{"formula": "HoAgSe2", "sg": "I4_1md, #109", "xc": "r²SCAN", "nearest-neighbour Ho–Se distance [angstrom]": 2.82, "nearest-neighbour Ag–Se distance [angstrom]": 2.83}
{"formula": "Y6Rh2C", "sg": "P2_1/c, #14", "xc": "r²SCAN", "nearest-neighbour Y–C distance [angstrom]": 2.43, "nearest-neighbour Y–Rh distance [angstrom]": 2.75}
{"formula": "Ag6Au5Zn", "sg": "Immm, #71", "xc": "r²SCAN", "nearest-neighbour Au–Zn distance [angstrom]": 2.77, "nearest-neighbour Ag–Au distance [angstrom]": 2.84, "first-neighbor distance r(Ag–Ag) [angstrom]": 2.85, "first-neighbor distance r(Au–Au) [angstrom]": 2.88}
{"formula": "Ca6Au5P", "sg": "Immm", "xc": "r²SCAN", "nearest-neighbour Ca–Au distance [angstrom]": 3.02, "nearest-neighbour Ca–P distance [angstrom]": 3.03}
{"formula": "BiRhO3", "sg": "Cmcm", "xc": "r²SCAN", "nearest-neighbour Rh–O distance [angstrom]": 2.04, "nearest-neighbour Bi–O distance [angstrom]": 2.27}
{"formula": "Ba3Lu2O5S", "sg": "P4/mmm, #123", "xc": "r²SCAN", "nearest-neighbour Lu–O distance [angstrom]": 2.08, "nearest-neighbour Ba–O distance [angstrom]": 2.70, "nearest-neighbour Ba–S distance [angstrom]": 3.50}
{"formula": "KLuBeF6", "sg": "P2_1/m, #11", "xc": "r²SCAN", "nearest-neighbour Be–F distance [angstrom]": 1.53, "nearest-neighbour Lu–F distance [angstrom]": 2.20, "nearest-neighbour K–F distance [angstrom]": 2.72}
{"formula": "Ba2Sr8Ir", "sg": "C2/m, #12", "xc": "r²SCAN", "nearest-neighbour Sr–Ir distance [angstrom]": 2.94, "nearest-neighbour Ba–Ir distance [angstrom]": 2.95, "first-neighbor distance r(Sr–Sr) [angstrom]": 4.16}